First-principles data

Gd-doped tetragonal (P42/nmc) Hf0.5Zr0.5O2 with Gd on 6.25% of cation sites and compensating vacancies on 1.56% of O sites, epitaxial constraint: polar phase (111), biaxial strain -1%, orientation of lowest energy for this phase, 1 SQS, Hf15Zr15Gd2O63 by r2SCAN+rVV10 (remark: this method missed its lab check) → ΔE vs. polar Pca21 film 10.8 meV per formula unit
tetragonal (P42/nmc) HfO2, clamped to the polar phase's (111) plane at -3% biaxial strain, in its own lowest orientation by r²SCAN (remark: the same calculation in r2SCAN+rVV10 missed its lab check; the tetragonal cell is distorted, and is tetragonal only on average) → ΔE vs. polar Pca21 film -24.0 meV per formula unit